First-principles data

Q: What does HSE06 on r2SCAN geometries give for β-Ga2O3 (C2/m) with Se on 5.56% of the O sites (3.2×10²¹ cm⁻³) (periodic array of neutral dopants, site beside 3 Ga (1 of them tetrahedral), at the undoped r2SCAN lattice, no spin-orbit coupling) (remark: not checked against measurements)?
A: The number of free carriers per dopant in the host's bands is 0.00, the theoretical band gap of the undoped host is 4.151 eV and the theoretical gap between the doped cell's filled and empty bands (at the sampled k-points) is 2.838 eV.

Q: What does HSE06 give for a-In-Ge-O (In:Ge = 5:1) containing an H_i defect (Fermi level at the conduction band minimum, against ½H2) (remark: a learned potential made the glass; not checked against measurements)?
A: The standard deviation over samples of the formation energy at the most stable site (charge +1) is 0.26 eV and the standard deviation over samples of the formation energy at the most stable site (charge -1, counting only the hydride at -1) is 0.18 eV.

Task: estimate the r2SCAN result for a substitutional Sn impurity at the Y site in cubic Y$_{2}$O$_{3}$ in Ia$\bar{3}$ (on the Y site with 6 O neighbours at a mean 2.28 Å, net spin 1 μB at charge -2 and 0 μB at charge -3) (remark: one charge is never the lowest (negative U)).
Answer: mass-weighted displacement ΔQ between the charge states (-2/-3) 2.27 amu^½ Å and largest displacement of an atom between the charge states (-2/-3) 0.18 Å

Task: estimate the r2SCAN with HSE06 band edges result for a substitutional Mn impurity at the Ta site in anosovite-type Ta$_{3}$N$_{5}$ (on the 8f site with 6 N neighbours at a mean 2.09 Å, with chemical potentials relative to the elements of -0.44 eV for Mn and -1.68 eV for Ta) (remark: a lower state may be missing; not checked against measurements).
Answer: formation energy with Fermi level at valence band top (charge 0) 3.32 eV, formation energy with Fermi level at valence band top (charge -1) 3.60 eV, formation energy with Fermi level at valence band top (charge -2) 5.38 eV and formation energy with Fermi level in mid gap 2.46 eV